First-principles data

Q: What does r2SCAN give for the magnesium hydride MgH2 [I41/amd]?
A: The formation energy per atom is -0.23 eV per atom.
In the lab, MgH2 (P42/mnm) shows a formation enthalpy of -74 kJ/mol (from hydrogen-saturated metal and H2 gas, van't Hoff plot).

Task: estimate the r²SCAN+rVV10 result for NaAs2O3Cl [P6mm].
Answer: formation energy per atom -1.52 eV per atom